1. low-density a-InGaZnO4 (ρ = 5.24 g/cm³), Ga atom (bonded to 3 O and 1 H; to 4 O without the defect; 1.84 Å from the defect) at an O vacancy holding one H (charge +1; as H on metal; the missing O was bonded to 2 Ga and 1 Zn; nearest metals Ga at 1.7 Å, Ga at 1.8 Å, Zn at 3.4 Å, Ga at 3.9 Å and In at 3.9 Å): DFT-r2SCAN (remark: not checked against measurements; a learned potential made the glass; without the cell's charged background, about 0.2 eV higher per unit of positive charge; with the core hole its sign may differ) Ga 1s BE shift (initial state only) vs. mean Ga BE of the defect-free film 0.55 eV, initial-state gallium 1s core-electron binding energy minus that of the same atom without the defect 0.70 eV